crystal	space group	theory	remark	energy of mixing from Li2S and K2S in the Fm-3m structure [meV/atom]
K₇LiS₄	P4̄3m	r²SCAN	doubtful: it includes the strain energy of another functional's geometry	75.31